* Zn4Se3Te in Amm2, neutral Zn vacancy (next to 2 Se and 2 Te), 32-atom cell: r²SCAN average nearest-neighbor outward relaxation at the defect site -0.163 Å, maximum atomic displacement in the host lattice 0.226 Å
* Ag<sub>5</sub>Al in Cmmm, orthorhombic, neutral V<sub>Ag</sub> (site 1 of 3), 36-atom host supercell: r²SCAN average nearest-neighbor outward relaxation at the defect site -0.058 Å, maximum atomic displacement in the host lattice 0.150 Å
* In<sub>3</sub>Al<sub>3</sub>N<sub>2</sub>As<sub>4</sub> in P3m1, trigonal, neutral V<sub>Al</sub> (site 1 of 3), 36-atom host supercell: r²SCAN average nearest-neighbor outward relaxation at the defect site -0.264 Å, maximum atomic displacement in the host lattice 0.268 Å
* Zn<sub>6</sub>S<sub>5</sub>Se in P31m, trigonal, neutral V<sub>Zn</sub> (site 3 of 3), 36-atom host supercell: r²SCAN average nearest-neighbor outward relaxation at the defect site -0.043 Å, maximum atomic displacement in the host lattice 0.154 Å
* La<sub>5</sub>In<sub>3</sub> in C2/c, monoclinic, neutral La<sub>In</sub> (next to 2 In and 8 La), 32-atom host supercell: r²SCAN average nearest-neighbor outward relaxation at the defect site 0.059 Å, maximum atomic displacement in the host lattice 0.097 Å
* MgZr<sub>6</sub>Sn in P-6m2, hexagonal, neutral V<sub>Zr</sub> (site 2 of 2), 24-atom host supercell: r²SCAN average nearest-neighbor outward relaxation at the defect site -0.026 Å, maximum atomic displacement in the host lattice 0.130 Å
* Sr<sub>2</sub>Pd<sub>3</sub>InSn<sub>4</sub> in P-4m2, tetragonal, neutral V<sub>Sn</sub> (site 3 of 3), 30-atom host supercell: r²SCAN average nearest-neighbor outward relaxation at the defect site -0.214 Å, maximum atomic displacement in the host lattice 0.755 Å
* NiCo<sub>2</sub>Te<sub>4</sub> in I4<sub>1</sub>/amd, tetragonal, neutral Co<sub>Ni</sub>, 28-atom host supercell: r²SCAN average nearest-neighbor outward relaxation at the defect site -0.034 Å, maximum atomic displacement in the host lattice 0.034 Å